Calculated properties

Calculations on a Ga-on-Sn substitution next to a Ta-on-Sn substitution (GaSn–TaSn) in rutile tin(IV) oxide (charge +1, spin 1/2, about Cs symmetry, nucleus: Sn with 6 O at 2.00 to 2.19 Å, 2.19 Å from the atom with the most spin) with r2SCAN on HSE06 geometries (remark: the isotropic part lacks core polarization) yield an isotropic ¹¹⁹Sn hyperfine coupling constant A_iso of 120 MHz and an A_dip(¹¹⁹Sn) (A∥ = A_iso + 2A_dip) of 4.62 MHz.